Computed values

AlS (R-3m) by optB86b-vdW => density 2.24 g/cm³, energy above competing phases 36 meV/atom